Simulation summary

## ordered Si1.5Ge0.5C [No. 119], (100)-plane biaxial strain: -3%
DFT-PBEsol results
near-Fermi-level density of states (DOS, window half-width ≈ 0.2 eV): 0.151 states/eV per atom
intraband plasma frequency ω_p (isotropic average): 4.255 eV
direction-averaged ρλ: 23.06 10⁻¹⁶ Ω m²
strain energy per atom: 17.71 meV atom⁻¹
⟨σ_∥⟩ (tension positive): -5.555 GPa